Crystal, Symmetry, System, Functional, Remark, Magnetic moment [μB/atom]
MnSiO3, R-3, -, hybrid DFT (HSE06), -, 0.00
Ir2Ni, P-3m1, -, DFT (LDA), -, 0.00
CoAl2, Fm-3m, using the PtAl2 cell parameters, OFR2, -, 0.00
hexagonal InFeO3, P63/mmc, at 6 GPa, DFT (LDA), not the ground state, 0.53
FeAuF6, R-3, -1.6% biaxial strain in the (10-10) plane, r2SCAN+rVV10, -, 0.38
Ag2FeSiS4, Fmm2, -, hybrid DFT (HSE06), -, 0.00
NiNb2O6, C2/m, -, RS-DDH, -, 0.22
TiTaMnIr, F-43m, -, DFT (r2SCAN), -, 0.18
ZrNb2ReS8, P3m1, -, optPBE-vdW, -, 0.01
FeZnSn2O6, R3, -, DFT (r2SCAN), -, 0.41
MnPt, Pmma, -, DFT (r2SCAN), -, 0.00
Zr2VTa, R-3m, -, v2-sregTM, not the ground state, 0.00
MnCoNi10, C2/m, -, optB86b-vdW, -, 0.91
VNi3, I4/mmm, using the TaNi3 cell parameters, OFR2, -, 0.00
Co4PtNi, P6/mmm, at 3 GPa, DFT (r2SCAN), -, 1.51
Ir5Co, P4/mmm, -, DFT (r2SCAN), -, 0.33